Crystal & Symmetry & Method & Hole mass (harmonic mean over directions) [m_e] \\
\hline
Bi2As2Se3Te3 & R3m, No. 160 & r2SCAN+rVV10 & 0.352 \\